Cu2SiS3 in Cmc2_1, orthorhombic, -1% (001) biaxial strain; SevenNet-l3i5 (machine-learned potential) (remark: without LO-TO splitting); highest optical phonon frequency at Γ: 529 1/cm
ordered Mg0.125Hg0.875S0.125Se0.875 in P3m1, trigonal; r²SCAN (remark: without LO-TO splitting); highest optical phonon frequency at Γ: 289 1/cm
NaGaH in R-3m, rhombohedral; PBEsol (remark: doubtful; without LO-TO splitting); highest optical phonon frequency at Γ: 1408 1/cm
ScPt2Ag in I4/mmm, tetragonal; PET-MAD-S 1.6 (machine-learned potential) (remark: without LO-TO splitting); highest optical phonon frequency at Γ: 231 1/cm
La2Rh3Au in R-3m; MACE-MPA-0 (machine-learned potential) (remark: without LO-TO splitting); highest optical phonon frequency at Γ: 200 1/cm
Mo3WN2 in Pmm2, +2% uniaxial strain along [001]; PET-OMat-S (machine-learned potential) (remark: without LO-TO splitting); highest optical phonon frequency at Γ: 556 1/cm
NbMoCN in R3m, rhombohedral, pressurized to 10 GPa; PET-OMAD-S (machine-learned potential) (remark: without LO-TO splitting); highest optical phonon frequency at Γ: 724 1/cm
Rh2CdSn3 in Fmmm, orthorhombic; HSE06 (remark: without LO-TO splitting); highest optical phonon frequency at Γ: 225 1/cm
NaScW2O8 in I-4; HSE06 (remark: without LO-TO splitting); highest optical phonon frequency at Γ: 942 1/cm
Zn2STe in I-42d; PET-OMAD-S (machine-learned potential) (remark: without LO-TO splitting); highest optical phonon frequency at Γ: 299 1/cm
NaSrInF6 in P312, trigonal, pressurized to 7.5 GPa; PBEsol (remark: without LO-TO splitting); highest optical phonon frequency at Γ: 530 1/cm
ordered ZnS0.4Se0.6 in Imm2, orthorhombic; PET-MAD-S 1.6 (machine-learned potential) (remark: without LO-TO splitting); highest optical phonon frequency at Γ: 320 1/cm